* aqueous cleavage of the Si-Cl bond of Si(OSiH3)2(OH)-Cl (a cluster model of SiO2 with leftover Cl) by water (helped by HF), 3 extra explicit H2O, [etchant] = 1 M, associative pathway: ωB97M-V/C-PCM//B3LYP-D4 (remark: this method missed its lab check; the change with temperature is unreliable) per-bond log10 TST rate (rate in s⁻¹) for 1 M etchant at T = 80 °C 3.0
* F⁻-promoted hydrolytic cleavage of the Si–N bond of Si(OH)$_3$-NHSiH$_3$ (a cluster representing silicon nitride) in water, direct mechanism with no adduct intermediate, 3 additional explicit waters, etchant concentration 1 mol/L: PBE0-D3(BJ)/SMD//B3LYP-D4 (remark: this method missed its lab check; the change with temperature is unreliable; ωB97M-V's Si-N barriers are far below those from measured etch rates) per-bond log10 TST rate (rate in s⁻¹) for 1 M etchant at T = 80 °C 0.1
* reaction of the F⁻ anion with Si(OH)$_3$–OSiH$_3$ (model compound for SiO$_2$) that cleaves the Si–O linkage in water, 4 extra explicit H2O, [etchant] = 1 M, associative pathway: LC-ωPBE-D3(BJ)/SMD//B3LYP-D4 (remark: this method missed its lab check; the change with temperature is unreliable) per-bond log10 TST rate (rate in s⁻¹) for 1 M etchant at T = 80 °C 1.4
* the aqueous cleavage of the B-O bond of [B(OH)F2-OSiH3]⁻ (a cluster model of borosilicate glass) by F⁻, 3 further explicit waters, etchant at 1 mol/L, dissociative path: LC-ωPBE-D3(BJ)/SMD//B3LYP-D4 (remark: this method missed its lab check; the change with temperature is unreliable; continuum solvation is poor at so high a charge) per-bond log10 TST rate (rate in s⁻¹) for 1 M etchant at T = 80 °C -9.2